Crystal  Space group  experimental value  Functional  Result
K<sub>3</sub>B<sub>3</sub>O<sub>4</sub>(OH)<sub>4</sub>·2H<sub>2</sub>O  Cmc2<sub>1</sub>  -  r2SCAN shifted to the HSE06 gap  direct-transition absorption onset at α = 1 × 10⁴ cm⁻¹ 7.15 eV; calculated absorption onset energy minus bandgap 0.64 eV; direct-transition absorption onset at α = 10 × 10⁴ cm⁻¹ 8.42 eV; α<sub>direct</sub> at λ = 589 nm 0.00 per μm; η<sub>max</sub> of an ideal 0.5 μm thick solar cell (direct transitions only) 0.0 %
fcc Ar  Fm-3m  cohesive energy 0.08 eV per atom (solid, 0 K), density 1.65 g/cm³ (solid, solid)  r2SCAN+rVV10  energy above hull (E<sub>hull</sub>) 0.0 meV atom⁻¹; cohesive energy E<sub>c</sub> 0.11 eV/atom; density 1.90 g/cm^3
C<sub>18</sub>H<sub>16</sub>Cl<sub>2</sub>N<sub>4</sub>Pd  P-1  -  r2SCAN+rVV10  enthalpy of formation -0.1 eV/atom
NaCaBiO<sub>3</sub>  C2/c  -  r2SCAN shifted to the HSE06 gap+SOC  589 nm refractive index along an indicatrix axis inclined at 33° to a 2.39; refractive index n along [010] at λ = 589 nm 2.71; principal refractive index at 589 nm (axis inclined 53° to c) 2.78
AgCuZrS3  Pnma  -  r²SCAN  CBM effective mass 0.76 mₑ
MgFe<sub>4</sub>P<sub>12</sub>O<sub>36</sub>  P1  -  r2SCAN+U  d ln M/d ln V 0.00; bulk modulus under hydrostatic loading 82.5 GPa
KCaTaS4  P21/m  -  r2SCAN+rVV10  mean Bader atomic volume of potassium 21.6 Å³; mean Bader atomic volume of calcium 14.0 Å³; mean Bader atomic volume of tantalum 14.1 Å³; mean Bader atomic volume of sulfur 34.5 Å³
LiTlBaBr4  P21/m  -  r2SCAN+rVV10  barycentre of the filled part of the Br 4p band referenced to the valence band edge E<sub>v</sub> -1.25 eV